Calculations on the band of the O-H stretch of OH bonded to Ge (one mode per cell) at the reacting site after the step Ge-O-H* + HfCl4 → Ge-O-HfCl3* + HCl (earlier: GeCl4 binds at O-H and loses Cl as HCl, then H2O replaces the grafted group's Cl with OH, releasing HCl (three times)) on hydroxylated α-cristobalite SiO2(101) (single silanols, 4.9 OH/nm²) (in-plane cell area of 1.6 nm²) with r2SCAN+rVV10 (remark: the product may have lower forms) yield a mean length of the stretching bonds of 0.966 Å and a Cartesian force constant between the bond's two atoms (along the bond) of 48.8 eV/Å².